We ran PBE on V2H in C222 (-2.4% biaxial strain in the (100) plane, other dimensions held) and found that its calculated band gap is 0.0 eV. In experiments on unstrained VH0.5 (alloy), the band gap is 0 eV (a metal, no gap). We ran HSE06@PBE on MgCd2ZnO4 in Pm (-0.8% biaxial strain in the (100) plane) and found that its calculated band gap is 2.0 eV. We ran PBE on PbZnS2 in R-3m and found that its bulk modulus is 67 GPa. When AuScF4 in R-3m is calculated with revPBE, the volume is 15 Å³/atom. When LaLuO2S in P3m1 is calculated with PBE, the lowest optical phonon at the zone centre (negative if imaginary) is 44.09 cm⁻¹, the mean electronic relative permittivity is 4.169, the long-wavelength refractive index (mean over directions) is 2.042 and the birefringence (extraordinary less ordinary index) is -0.151. We ran PBE on Pr2FeGe5Si in C2/m and found that its energy of formation is -0.5 eV/atom. We ran PBE on ordered Ge0.625Si0.375 in P3m1 (+1% equibiaxial strain in (0001)) and found that its strain normal to the (0001) plane is -0.302 %. When LaYIn2O6 in P3m1 is calculated with MACE-MPA-0 (machine-learned potential), the elastic constant C11 is 160.2 GPa, the elastic constant C12 is 175.2 GPa, the elastic constant C13 is 90.27 GPa, the elastic constant C33 is 150.4 GPa and the elastic constant C44 is 46.16 GPa. We ran LDA on SiCO4 in C2221 (P = 15 GPa) and found that its calculated band gap is 6.6 eV. We ran PBEsol on Zr3Nb2Al3 in P63/mcm and found that its density is 5.977 g/cm³, its mean distance to the nearest neighbour is 2.778 Å, its lattice constant a is 8.118 Å, its lattice constant c is 5.261 Å and its mean distance from the Zr site to its 15 nearest neighbours is 3.203 Å. When a 2D slab of lanthanum dibromide (LaBr2) (in-plane εxx = εyy = +2%) is calculated with PBE, the work function is 3.9 eV. When Mg6CoNi2 in P2 is calculated with PBE, the calculated band gap is 0.0 eV. We ran PBE+U on BaGdAuSi3 in Fddd and found that its lattice constant a is 8.439 Å, its lattice constant b is 14.51 Å and its lattice constant c is 18.16 Å. We ran PBE on MgCoO2 in Cm (remark: doubtful) and found that its calculated band gap is 0.6 eV. When ScInGaN3 in C2/m is calculated with PET-OMat-S (machine-learned potential), the bulk modulus is 178 GPa. When ordered AlSe0.25S0.75 in P3m1 is calculated with PBE+D3(BJ), the hole mass (harmonic mean over directions) is 0.566 m_e, the shear modulus (Hill average) is 20.44 GPa, the Young's modulus (Hill average) is 51.06 GPa, the elastic constant C11 is 106.9 GPa and the elastic constant C12 is 28.39 GPa.